DFT results

crystal & space group & case & functional & remark & result \\
\hline
SiGeO$_{4}$ & P$\bar{3}$m1, trigonal & - & DD-r2SCANH & - & calculated bandgap energy 6.99 eV \\
Ag$_{5}$PO$_{4}$Te & P4/nmm, tetragonal & - & hybrid DFT (HSE06) & - & ΔE$_{f}$ -0.94 eV atom⁻¹ \\
RbLiMoO4 & P31c & +0.5% biaxial strain in the (0001) plane & DFT (r2SCAN) & doubtful & m$_{h}$* (harmonic average over directions) 3.738 mₑ \\
Ga$_{4}$NP$_{3}$ & P3m1, trigonal & uniaxially strained by +1% along [1$\bar{1}$00] & MACE-MPA-0 (machine-learned potential) & - & E(ε) − E(0) 0.545 meV atom⁻¹; uniaxial stress (+ tensile, − compressive) 0.925 GPa \\
Ti2ZnN & P63/mmc & +1.12% shear strain between [0001] and [11-20] & SevenNet-0 (machine-learned potential) & - & E(ε) − E(0) 0.274 meV atom⁻¹; τ 0.599 GPa \\
Ca$_{2}$Ru$_{2}$Zn & Immm, orthorhombic & - & DFT (r2SCAN) & - & ΔE$_{f}$ -0.10 eV atom⁻¹ \\
YSc$_{2}$In$_{3}$N$_{6}$ & Cm, monoclinic & - & DFT (LDA) & doubtful: it includes the strain energy of another functional's geometry & ΔE$_{f}$ -1.29 eV atom⁻¹ \\
NiPtF$_{6}$ & P312, trigonal & - & PET-OMat-S (machine-learned potential) & - & Voigt–Reuss–Hill shear modulus 32.62 GPa; Young's modulus (Voigt–Reuss–Hill average) 84.45 GPa; C11 97.56 GPa; C12 44.47 GPa; C13 56.01 GPa; C33 113.3 GPa \\